Calculated properties

crystal  symmetry  system  functional  mean outward shift of the defect site's first shell of neighbours [Å]  largest shift of a host atom [Å]
Ga4 Pd8 Y1  C2/m, no. 12  neutral missing Pd atom (VPd) (14-fold site), 26-site supercell  r2SCAN  -0.003  0.080
ordered Sc0.5In0.375Al0.125N  Pmm2, no. 25  neutral missing N atom (VN) (site 3 of 6), 32-site supercell  r2SCAN  0.042  0.204
Ca1 In9 La2  P4/mmm, no. 123  neutral missing La atom (VLa), 24-site supercell  r2SCAN  -0.119  0.202
K2TlAsCl6  R3  neutral Tl-on-K antisite (site 1 of 2), 30-atom cell  r2SCAN  0.050  0.152
Mg1 Pd4 Sc2 Sn1  R-3m, no. 166  neutral missing Pd atom (VPd) (next to 3 Mg, 6 Pd, 4 Sc and 1 Sn), 32-site supercell  r2SCAN  -0.003  0.072
Ag1 Pt2 Sn4  R-3m, no. 166  neutral Pt antisite on the Sn site (PtSn) (6-fold site), 28-site supercell  PBEsol  -0.073  0.246
Co1 Fe1 Sb4  P2/m, no. 10  neutral Fe antisite on the Sb site (FeSb) (next to 2 Co and 1 Fe), 24-site supercell  PBEsol  -0.095  0.206
Se10 Sn2 Ta1 Ti2  P3m1, no. 156  neutral missing Sn atom (VSn) (site 1 of 2), 45-site supercell  r²SCAN+D3(BJ)  -0.079  0.156